Computed values

formula; symmetry; system; functional; remark; result
ionizing collision of an electron with a free CuClBr molecule producing CuBr + Cl⁺ + 2e; -; -; CCSD(T)//ωB97X-D3(BJ); not checked against measurements; 0 K thermochemical limit for the reaction 15.37 eV
interstitial hydrogen in amorphous indium gallium zinc oxide (In:Ga:Zn = 1:3:6); -; averaged over sites; HISS; "a learned potential made the glass; not checked against measurements; in r2SCAN it would probably ionise first at some sites"; lowest barrier for a single H hop between metal atoms, charge state -1 0.84 eV
SiOCN (amorphous, 11 at% H, model formula Si40O40N18C10H14); -; one CH4 molecule, lowest-energy interstitial site of one cell, centre 2.6 Å from the nearest pristine host atom, shortest nonbonded contact H···H 2.35 Å, static configuration; r2SCAN+rVV10; the glass is a bond-switching model; "highest harmonic normal-mode frequency of the gas species with the glass network fixed 3140 cm⁻¹; 2nd highest guest harmonic frequency in the frozen-host approximation 3130 cm⁻¹; 3rd highest harmonic frequency from the guest-only partial Hessian 3120 cm⁻¹; harmonic wavenumber ν̃ of the 4th highest guest mode in a rigid glass matrix 3000 cm⁻¹; harmonic wavenumber ν̃ of the 5th highest guest mode in a rigid glass matrix 1550 cm⁻¹; harmonic wavenumber ν̃ of the 6th highest guest mode in a rigid glass matrix 1540 cm⁻¹"
amorphous InGaZnO4 generated with a cooling rate of 270 K/ps; -; "O atom (neighbours Ga at 1.83 Å (which has 4 O), Zn at 2.07 Å (4 O), Zn at 2.07 Å (3 O), In at 2.14 Å (6 O); 3.06 Å from the defect) at an O vacancy (charge +2; the missing O was bonded to 1 In, 1 Ga and 1 Zn; nearest metals Zn at 2.1 Å, In at 2.5 Å, Ga at 3.0 Å, Ga at 3.1 Å and Ga at 3.5 Å)"; HSE06 ΔSCF on r2SCAN geometries; "not checked against measurements; a learned potential made the glass; without the cell's charged background, about 0.2 eV higher per unit of positive charge"; ΔEB(O 1s) with respect to the pristine-film O average 0.55 eV
fcc Rh Σ3 (22-1)/(001) [1-10] asymmetric tilt grain boundary; -; -; r²SCAN; not checked against measurements; work of separation per unit area 3.99 J/m²
metathesis reaction Al(CH3)2Cl + SiCl4 → Al(CH3)Cl2 + SiCl3CH3 in the gas phase; -; -; ωB97X-D3(BJ); -; "entropy of activation at 298 K with respect to the free reactants (singlet channel, 1 bar standard state) -188.5 J/(mol K); zero-point energy of the singlet transition state relative to the separated reactants 7.2 kJ/mol"
GaAs; F-43m; As on Ga's site at the coherent twin boundary on (111), a rotation twin, charge 0; r2SCAN (VASP); -; "Bader charge of As at the site nearest the fault plane 0.2 e; minimum As–As separation at the site nearest the fault 2.596 Å; As off-site displacement (site nearest the fault plane) 0.01 Å; arsenic Bader net charge away from the fault (bulk-like site) 0.2 e; nearest-neighbor As–As distance far from the fault 2.599 Å; distance of the As atom from its ideal site in the bulk-like region far from the fault 0.01 Å"
rearranged GeOBr⁺ → GeBr⁺ + O (gas phase); -; -; ωB97M-V//ωB97X-D3(BJ); not checked against measurements; E_diss at 0 K 2.51 eV